Computed values

Q: What does scalar-relativistic r2SCAN give for the isolated neutral C–Nb diatomic system (lowest electronic state found, the interaction energy over the bare nuclei's repulsion) (remark: not checked against measurements)?
A: The screening function (1.5 Å apart) is -0.00170.

Task: estimate the DD-PBE0 result for N on O's site in amorphous In-Ga-Zn oxide (In:Ga:Zn = 3:1:1) (at an O site originally bonded to Ga at 1.83 Å, In at 2.07 Å, In at 2.20 Å) (remark: a learned potential made the glass; not checked against measurements, and a related check on crystals missed; one site in one model).
Answer: reaction energy of filling the O vacancy (negative if favourable) (from ½N2, charge 0 when empty and -1 when filled, Fermi level at the conduction band minimum) 1.20 eV and reaction energy of filling the O vacancy (negative if favourable) (from ½N2, charge +2 when empty and -1 when filled, Fermi level at the conduction band minimum) 0.38 eV

Q: What does PBEsol on r2SCAN geometries give for vacancy-mediated tin diffusion on the nitrogen sublattice in AlTiN2 [I41/amd, no. 141] (an ordered alloy) (remark: not checked against measurements; activation energies built on it missed their lab check)?
A: The migration barrier (along [010]) is 3.48 eV, the upper bound on the migration barrier (in all three dimensions) is 3.52 eV and the top of the highest hop in which the guest moves (above the lowest guest-vacancy pair) is 2.03 eV.

Q: What does scalar-relativistic MP2 give for the isolated neutral C–V diatomic system (lowest electronic state found, head-on collision, by centre-of-mass energy) (remark: not checked against measurements)?
A: The distance of closest approach (at 1000 eV) is 0.3283 Å and the distance of closest approach (at 3000 eV) is 0.201 Å.

Task: estimate the r2SCAN+rVV10 result for the reaction N-H* + MoO2Cl2 → N-MoO2Cl* + HCl at a full inhibitor layer of 1,2-ethanedithiol (bound by ethanedithiol + NH2* → C2H5S2* + NH3; 3.4 per nm²) on amorphous Si3N4 with surface densities of 4.3 NH2 and 4.3 NH per nm² (1.16 nm² cell) (remark: one patch of a glass that a learned potential made; the reference layer relaxed to a lower form; the slab has a lower form).
Answer: Bader charge of the reacting N atom at the transition state -1.96 e, Bader charge of the reacting H atom at the transition state 0.42 e, Bader charge of the reacting Mo atom at the transition state 2.50 e and Bader charge of the reacting Cl atom at the transition state -0.55 e

Task: estimate the r2SCAN result for wurtzite ZnO with Mg on 50% of the cation sites, with the dopants filling adjacent basal planes in turn (stress-free, Zn24Mg24O48 cell) (remark: the same calculation in r2SCAN+rVV10 missed its lab check).
Answer: optical permittivity perpendicular to c 3.46 and optical permittivity along c 3.40

Q: What does PBEsol give for the fcc Cu(111) / 3 H atoms per nm² / fcc Cu(111) junction (listed from the bottom up, close-packed rows parallel, the two leads aligned) (remark: the same calculation in r2SCAN missed its lab check; an idealized interface)?
A: The work of separation (at the weakest cut) is 2.96 J/m².

Task: estimate the RPBE result for a regular Si-O bond near the interface of Al2O3 on Si(001) (0.0 Å into the Si from interface 1, the upper (001) face of Si against Al2O3, total charge 0, reaction: Si-O + H2O → Si-OH + H-O) (remark: one path at one site in one model; the bonds that change differ from those named; not checked against measurements).
Answer: energy of the initial state relative to the neutral site alone and H2O in the gas 0.51 eV, energy of the transition state relative to the neutral site alone and H2O in the gas 2.59 eV and energy of the final state relative to the neutral site alone and H2O in the gas 1.84 eV

Q: What does scalar-relativistic r2SCAN give for an isolated pair of neutral Pd and Ta atoms (lowest electronic state found, spin-unrestricted)?
A: The expectation value of S² (0.4 Å apart) is 3.76, the expectation value of S² (0.45 Å apart) is 8.76, the expectation value of S² (0.5 Å apart) is 8.75, the expectation value of S² (0.6 Å apart) is 8.75, the expectation value of S² (0.7 Å apart) is 8.75 and the expectation value of S² (0.8 Å apart) is 3.96.

Task: estimate the r2SCAN result for ZrO2, polar orthorhombic phase (Pca21) (clamped to the polar phase's (111) plane at -3% biaxial strain, in its own lowest orientation) (remark: not checked against measurements).
Answer: shortest edge of the pseudocubic cell 5.029 Å, middle edge of the pseudocubic cell 5.045 Å and longest edge of the pseudocubic cell 5.214 Å

Q: What does HSE06 on r2SCAN+rVV10 geometries give for layered hexagonal phase of GaN with a boron cation fraction of 4.17%, constrained to stay flat (clamped to the wurtzite phase's (0001) plane at +3% biaxial strain, one quasi-random Ga46B2N48 cell) (remark: not checked against measurements)?
A: The energy relative to the wurtzite film is 423.4 meV per formula unit.

Task: estimate the r2SCAN result for tetragonal P42/nmc Hf0.25Zr0.75O2 with Ce substituting 6.25% of the cations (stress-free, one quasi-random Zr23Hf7Ce2O64 cell) (remark: not checked against measurements).
Answer: mean optical permittivity 5.13

Task: estimate the rev-vdW-DF2//r2SCAN+rVV10 result for initially clean Ge(100)-p(2×2) with buckled dimers after adsorption of 1.6 H atoms per nm² (1.28 nm² cell) (remark: r2SCAN+rVV10 missed its lab check on level shifts).
Answer: shift of the vacuum level from the unmodified surface (against the potential deep in the slab) 0.00 eV

Task: estimate the rev-vdW-DF2 result for Al(dmap)Cl2 adsorbed on Al-terminated θ-CuAl2(001) (dmap: 1-dimethylamino-2-propoxide) (remark: this method missed its lab check).
Answer: adsorption energy (negative if bound) -1.85 eV and formation energy (against Al(s), CH4(g), H2O(g), NH3(g), HCl(g) and H2(g)) -1.35 eV

Q: What does optB88-vdW//rev-vdW-DF2 give for CHCHCHCCH* → CHCCHCHC* + H* on Ru(10-11) (remark: not checked against measurements)?
A: The reaction energy (each species adsorbed separately) is -0.36 eV.

Q: What does PBE0-D3(BJ)/SMD//B3LYP-D4 with no outer waters give for the aqueous conversion of [Ni(C6H4O2)(OH)(H2O)3]⁻ (octahedral, triplet, ligand bound by 2 phenolic O) to [Ni(C6H4O2)(OH)(H2O)]⁻ (tetrahedral, triplet, ligand bound by 2 phenolic O) (balanced by liquid water; ligand, in any protonation state: catecholate) (remark: not checked against measurements)?
A: The standard Gibbs energy change at 25 °C is 1.6 kJ/mol.

Q: What does r2SCAN-D4//ωB97X-D3(BJ) give for gaseous MoMeF⁻ (sextet, anion of: fluoro(methyl)molybdenum) (remark: a ground state's spin is unsure)?
A: The electronic energy of the quartet relative to the sextet is 0.35 eV.

Q: What does r2SCAN give for tellurium on a silicon site at an antiphase domain boundary lying on (110) in SiC (carborundum) [F-43m, no. 216] (after sliding sideways from the ideal structure, charge 0) (remark: the charge may not stay on the guest)?
A: The distance from Te to its nearest atom (on the site nearest the fault plane) is 2.04 Å, the distance from Te to its nearest atom (far from the fault) is 2.077 Å and the relaxation volume (far from the fault) is 9.7 Å³.

Q: What does HSE06 give for interstitial C in a stack with an a-Al2O3 dielectric and Mo(110) top and bottom electrodes (1.3 Å from the electrode's outer plane at interface 1, 8.9×10¹³ per cm²) (remark: one site in one model; includes a wider rearrangement of the stack; not checked against measurements)?
A: The formation energy at the electrode's Fermi level (against graphite) is 0.16 eV.

Q: What does r2SCAN+rVV10//rev-vdW-DF2 give for *Mo(C2H5)Cl3 + *H → *MoCl3 + *C2H6 on Mo(110) (remark: this method puts whole depositions too far uphill; a bond is so stretched that an adsorbate may be little more than its pieces)?
A: The reaction energy (each species adsorbed separately) is 1.07 eV.

Q: What does scalar-relativistic r2SCAN give for the isolated neutral C–Pb diatomic system (lowest electronic state found, spin-unrestricted)?
A: The expectation value of S² (0.5 Å apart) is 0.00, the expectation value of S² (0.6 Å apart) is 0.00, the expectation value of S² (0.7 Å apart) is 0.00, the expectation value of S² (0.8 Å apart) is 0.00, the expectation value of S² (0.9 Å apart) is 0.00 and the expectation value of S² (1 Å apart) is 0.00.

Q: What does PBE0-D3(BJ)//ωB97X-D3(BJ) give for the gas-phase ligand-exchange reaction Rh(CH2CHCH2)3 + Al(CH3)2Cl → Rh(CH2CHCH2)2Cl + Al(CH2CHCH2)(CH3)2 (remark: not checked against measurements)?
A: The reaction enthalpy at 298 K is 110.5 kJ/mol.

Q: What does transition-state theory on ωB97M-V//r2SCAN+rVV10 give for the reaction [C2H5O]* + Ru(tmm)(CO)3 → [C2H5O]Ru(tmm)(CO)2* + CO (Ru(tmm)(CO)3 = tricarbonyl(trimethylenemethane)ruthenium) at a full inhibitor layer of ethanol (bound by EtOH + OH* → C2H5O* + H2O; 5.9 per nm²), less one molecule per cell, on amorphous HfO2 with 6.7 OH per nm² (1.19 nm² cell, gas at 10 Pa) (remark: not checked against measurements; a higher saddle may lie on the way; from a constrained structure, not a true saddle; one patch of a glass that a learned potential made; the constraint may raise the top; with estimated vibrations)?
A: The log10 of the rate constant of the reaction from the adsorbed state in s⁻¹ (250 °C) is -17.3.

Task: estimate the r2SCAN+rVV10 result for ZrO2 in the antipolar Pbca phase with Si substituting on 3.12% of cation sites and uncompensated V_O on 1.56% of O sites (stress-free, one quasi-random Zr31SiO63 cell).
Answer: mean Bader charge of Si 1.86 e, mean Bader charge of Zr 2.69 e and mean Bader charge of O -1.35 e

Q: What does HSE06 on r2SCAN+rVV10 geometries give for Hf0.5Zr0.5O2:Mg (Pca2₁, 3.12% cation-site substitution, 1.56% of O sites vacant for charge balance) ((111) film at -3% biaxial strain, one quasi-random Zr16Hf15MgO63 cell, uniform polarization reversal with oxygen crossing the cation planes, through Pbcm)?
A: The calculated band gap (at the transition state) is 5.1 eV.

Q: What does rev-vdW-DF2//r2SCAN+rVV10 give for the removal of one surface atom as AlCl(g) on Cl adsorbed on clean Al(100), coverage 18.9 nm⁻² (1.27 nm² cell) (remark: not checked against measurements; a rebuilt layer, which a real surface needn't reach; an upper bound)?
A: The removal energy (at the easiest site found, with any ligands taken from the surface) is 0.67 eV.

Q: What does B2GP-PLYP-D3(BJ)//ωB97X-D3(BJ) give for the gas-phase dissociative electron attachment e⁻ + AlHPh → AlH + Ph⁻ (remark: not checked against measurements)?
A: The thermochemical threshold energy at 0 K is 1.45 eV.

Q: What does scalar-relativistic r2SCAN give for an isolated pair of neutral Sc and Os atoms (lowest electronic state found, head-on collision, by centre-of-mass energy) (remark: not checked against measurements; lacks spin-orbit coupling, which matters here)?
A: The distance of closest approach (at 1 eV) is 1.573 Å, the distance of closest approach (at 3 eV) is 1.526 Å, the distance of closest approach (at 10 eV) is 1.419 Å, the distance of closest approach (at 30 eV) is 1.266 Å and the distance of closest approach (at 100 eV) is 1.050 Å.

Q: What does CCSD(T)//ωB97X-D3(BJ) give for the gas-phase dissociative ionization e⁻ + nPrCOOH → CH3CH2CHC(O)OH + H⁺ + 2 e⁻ (parent molecule: butyric acid)?
A: The thermochemical threshold energy at 0 K is 17.61 eV.

Q: What does rev-vdW-DF2 with spin-orbit coupling give for bilayer α-In2Se3 with AcBbA BcCaB stacking (tetrahedral sides facing each other) (at +2% biaxial strain, sites lettered from the bottom, anions in capitals) (remark: not checked against measurements; a layer's own planes slip at some shifts, so it may keep its form only by symmetry)?
A: The mean electrostatic potential at the upper layer's atoms minus the lower's is -0.3 mV.

Q: What does r2SCAN-D4//ωB97X-D3(BJ) give for the gas-phase dissociative ionization e⁻ + InBr3(NCMe) → InBr3⁺ + MeCN + 2 e⁻ (NCMe: acetonitrile) (remark: not checked against measurements)?
A: The thermochemical threshold energy at 0 K is 10.87 eV.

Task: estimate the ωB97M-V/SMD//B3LYP-D4 result for the aqueous cleavage of the Si-O bond of SiF2-O in the ring SiF2O(SiH2O)3 (a cluster model of SiO2) by OH⁻ (3 further explicit waters, etchant at 1 mol/L, associative path) (remark: this method missed its lab check).
Answer: gas-phase electronic part of the Gibbs energy barrier at 25 °C 57.3 kJ/mol, continuum solvation part of the Gibbs energy barrier at 25 °C 16.0 kJ/mol, zero-point part of the Gibbs energy barrier at 25 °C -5.9 kJ/mol, thermal enthalpy part of the Gibbs energy barrier at 25 °C -1.3 kJ/mol and entropic (-TΔS) part of the Gibbs energy barrier at 25 °C 0.2 kJ/mol